Calculations on a Si atom (bonded to 2 O at 1.64 to 1.66 Å, 1 C at 1.97 Å and 1 Si at 2.48 Å; 1.4 Å from the defect's centre; 1.6 Å into the amorphous SiO2 from the interface) at an O vacancy (charge 0; 2.6 Å into the amorphous SiO2 from the interface) in a stack of SiO2-covered 4H-SiC(1-100) with r2SCAN ΔSCF on HSE06 geometries (remark: atoms' shifts narrowly missed their lab check; one small model of the interface; the frozen core made Si's shifts 12% too large in test molecules; includes this model's interface dipole) yield an EB(Si 2p) − ⟨EB⟩(Si 2p inside defect-free 4H-SiC) of 1.29 eV. With HSE06 ΔSCF, we obtain for a Si atom (bonded to 1 H at 1.50 Å and 3 Si at 2.32 to 2.36 Å; 4.6 Å from the defect's centre; 0.9 Å into the Si from the interface) at interstitial H (charge +1; 1.3 Å into the Si from the interface) in a stack of (001)Si/Si4O5N2 structure (remark: atoms' shifts narrowly missed their lab check; one small model of the interface; the frozen core made Si's shifts 12% too large in test molecules) a ΔEB(Si 2p) referenced to the mean EB inside the Si without the defect of 0.24 eV. Calculations on Be on Si's site next to F on C's site in 4H-SiC (space group P63mc) (4H polytype, charge -1, on the C site with 4 Si at 1.89 Å and the Si site with 4 C at 1.89 to 1.90 Å, atom: Si with 1 F at 1.67 Å and 3 C at 1.83 to 1.86 Å, 1.7 Å from the defect) with PBEsol ΔSCF on r2SCAN geometries (remark: such values missed their lab check; the frozen core may make Si's shifts 10 to 20% too large) yield a silicon 2p core-electron binding energy minus its value at the same site in the defect-free lattice of 0.55 eV and a Si 2p core-level binding energy shift relative to the average over Si sites in the perfect crystal of 0.53 eV. With PBEsol ΔSCF on HSE06 geometries, we obtain for a Si atom (bonded to 1 O at 1.68 Å, 1 Ge at 2.40 Å and 1 Si at 2.41 Å; 1.4 Å from the defect's centre; 0.6 Å into the Si0.5Ge0.5 from the interface) at an O vacancy (charge 0; 0.2 Å into the Si0.5Ge0.5 from the interface) in a stack of SiO2-capped Si0.5Ge0.5(001) pseudomorphically strained to silicon (remark: atoms' shifts narrowly missed their lab check; one small model of the interface; the alloy is an ordered stand-in; the frozen core made Si's shifts 12% too large in test molecules) a Si 2p binding energy shift referenced to the average in the interior of defect-free Si0.5Ge0.5 of 1.19 eV, a Si 2p initial-state shift with respect to the average binding energy in the interior of the Si0.5Ge0.5 without the defect of 1.09 eV and a core-hole relaxation part of the Si 2p chemical shift with respect to the mean line inside the defect-free Si0.5Ge0.5 of 0.10 eV. Calculations on a Si atom (bonded to 3 Si at 2.37 to 2.38 Å; 0.0 Å from the defect's centre; 1.2 Å into the Si from the interface) at a Si dangling bond (backed by three Si, a centre of the Pb family) (charge -1; 1.2 Å into the Si from the interface) in a stack of SiO2 on (111) silicon (model 2) with r2SCAN ΔSCF on HSE06 geometries (remark: atoms' shifts narrowly missed their lab check; one small model of the interface; the frozen core made Si's shifts 12% too large in test molecules) yield an EB(Si 2p, with defect) − EB(Si 2p, same atom without defect) of -1.51 eV. With HSE06 ΔSCF, we obtain for a Si atom (bonded to 4 O at 1.59 to 1.63 Å; 3.4 Å from the defect's centre; 2.5 Å into the amorphous SiO2 from the interface) at interstitial H (charge -1; 0.1 Å into the Si0.75Ge0.25 from the interface) in a stack of SiO2-capped Si0.75Ge0.25(110) pseudomorphically strained to silicon (remark: atoms' shifts narrowly missed their lab check; one small model of the interface; the frozen core made Si's shifts 12% too large in test molecules; includes this model's interface dipole) a Si 2p binding energy shift referenced to the average in the interior of defect-free Si0.75Ge0.25 of 2.68 eV. With HSE06 ΔSCF, we obtain for a Si atom (bonded to 2 Si at 2.33 to 2.35 Å and 2 Ge at 2.39 to 2.42 Å; 3.9 Å from the defect's centre; 4.8 Å into the Si0.5Ge0.5 from the interface) at a Si vacancy (charge 0; 7.7 Å into the Si0.5Ge0.5 from the interface) in a stack of pseudomorphic Si0.5Ge0.5 on Si(001) (remark: atoms' shifts narrowly missed their lab check; one small model of the interface; the frozen core made Si's shifts 12% too large in test molecules) a Si 2p binding energy shift referenced to the average in the interior of defect-free Si0.5Ge0.5 of -0.14 eV. Calculations on a Si atom (bonded to 4 O at 1.58 to 1.68 Å; 3.3 Å from the defect's centre; 0.3 Å into the amorphous SiO2 from the interface) at an O vacancy (charge +2; 3.2 Å into the amorphous SiO2 from the interface) in a stack of amorphous SiO2 on amorphous InGaZnO4 with PBEsol ΔSCF on HSE06 geometries (remark: atoms' shifts narrowly missed their lab check; one small model of the interface; includes a wider rearrangement of the stack; atoms move off their sites; the frozen core made Si's shifts 12% too large in test molecules) yield an EB(Si 2p, with defect) − EB(Si 2p, same atom without defect) of 0.80 eV, an initial-state contribution to the Si 2p core-level shift relative to the same atom without the defect of 1.00 eV and a Si 2p ΔBE, final-state part (with defect minus without, same atom) of -0.20 eV. With r2SCAN ΔSCF on HSE06 geometries, we obtain for a Si atom (bonded to 1 H at 1.48 Å, 2 N at 1.64 to 1.71 Å and 1 O at 1.77 Å; 2.3 Å from the defect's centre; 3.7 Å into the amorphous Si2N2O from the interface) at an N vacancy (charge +1; 2.7 Å into the amorphous Si2N2O from the interface) in a stack of Si2N2O on Si(001) (remark: atoms' shifts narrowly missed their lab check; one small model of the interface; atoms move off their sites; the frozen core made Si's shifts 12% too large in test molecules; includes this model's interface dipole) a ΔEB(Si 2p) referenced to the mean EB inside the Si without the defect of 3.47 eV. Calculations on a Si atom (bonded to 1 O at 1.61 Å and 3 Si at 2.33 to 2.35 Å; bonded to the added O; 7.5 Å into the Si from the Si/SiO2 interface at the channel's upper face) at interstitial O (charge 0; 6.5 Å into the Si from the Si/SiO2 interface at the channel's upper face) in a stack of HfO2/SiO2 on a (001)-oriented silicon substrate with HSE06 ΔSCF (remark: atoms' shifts narrowly missed their lab check; one small model of the interface; the frozen core made Si's shifts 12% too large in test molecules) yield an EB(Si 2p, with defect) − EB(Si 2p, same atom without defect) of 0.54 eV. Calculations on a Si atom (bonded to 1 P at 2.33 Å, 2 Si at 2.37 to 2.39 Å and 1 Ge at 2.41 Å; bonded to the added P; 4.5 Å into the Si0.75Ge0.25 from the Si0.75Ge0.25/SiO2 interface at the channel's upper face) at P on Si's site with added H (charge 0; 1.9 Å into the Si0.75Ge0.25 from the Si0.75Ge0.25/SiO2 interface at the channel's upper face) in a stack of HfO2/SiO2 on Si0.75Ge0.25(001) strained to Si with r2SCAN ΔSCF on HSE06 geometries (remark: atoms' shifts narrowly missed their lab check; one small model of the interface; the alloy is an ordered stand-in; the frozen core made Si's shifts 12% too large in test molecules) yield an EB(Si 2p, with defect) − EB(Si 2p, same atom without defect) of 0.54 eV. Calculations on a Si atom (bonded to 2 O at 1.63 to 1.66 Å, 1 N at 1.72 Å and 1 Si at 2.30 Å; 1.4 Å from the defect's centre; 0.5 Å into the amorphous SiO2 from the interface) at an O vacancy (charge 0; 0.2 Å into the amorphous SiO2 from the interface) in a stack of SiO2 with an underlying Si3N4 layer with r2SCAN ΔSCF on HSE06 geometries (remark: atoms' shifts narrowly missed their lab check; one small model of the interface; the frozen core made Si's shifts 12% too large in test molecules; includes this model's interface dipole) yield a Si 2p core-level shift with respect to the mean binding energy in the interior of a-Si3N4 without the defect of 0.27 eV.